First-principles data

[DFT (PBE)] rhombohedral indium gallium antimonide (In4GaSb5) (space group R3m), (11-20) surface, 9.3-Å-thick slab: surface energy = 0.34 J/m²
[DFT-LDA] L12 Zr3Al, (111) surface, 7.5-Å-thick slab: work function = 4.28 eV
[revPBE+D3(BJ)] cubic K2AgSbCl6: volume = 30.0 Å³ per atom
[DFT (PBE)] tetragonal yttrium indium nitride (YInN2) (space group I4_1/amd), (001) surface, 7.0-Å-thick slab: work function = 3.97 eV
[DFT (PBEsol)] YLiSi (space group P-62m), (10-10) surface, 6.0 Å film: mean distance to the nearest neighbour = 2.704 Å, distance between the film's outermost nuclei = 4.849 Å, shortest distance between two atoms = 2.586 Å
[r2SCAN meta-GGA] La2AuAgSb4 (space group P-4m2), In substituting for Ag, 1 in 4 (remark: doubtful): density of states within about 0.4 eV of the Fermi level = 0.212 states/eV per atom
[revTPSS] monoclinic indium gallium arsenide (InGa3As4) (space group Cm), (010) surface, 10.4-Å-thick slab: electron affinity = 4.00 eV
[DFT (PBEsol)] wurtzite GaN (space group P63mc): computed band gap = 1.90 eV [measured: band gap = 3.45 eV (298 K, direct)]